{"formula": "Sc replacing one Rh atom at a depth of 3.3 Å in Si-terminated RhSi(011) (MnP structure)", "case": "shortest axis b, longest axis c", "xc": "rev-vdW-DF2", "signed vertical distance of Sc above the clean slab's top atoms [angstrom]": -3.08, "Sc offset from the lattice site [angstrom]": 0.33, "shortest d(Sc–Si) [angstrom]": 2.61, "shortest d(Sc–Rh) [angstrom]": 2.69, "Bader effective charge of Sc [e]": 1.40, "greatest distance moved by a host atom [angstrom]": 0.39}